When one H2 molecule in a-C:H with a hydrogen content of 36 at.% (simulation cell C₉₆H₅₄) (bottleneck geometry for a single cell: centre to nearest atom of the empty glass 1.87 Å, shortest guest–glass separation H···H 1.81 Å) is calculated with PBE0-D3(BJ) on r²SCAN+rVV10 geometries (remark: the same calculation in r2SCAN+rVV10 missed its lab check on average over such films; the glass is a bond-switching model), the activation energy for permeation, from the gas phase to the top of the easiest path through the glass is 0.28 eV and the diffusion barrier (highest point on the lowest-barrier path through the glass, relative to the lowest-energy site) is 0.44 eV.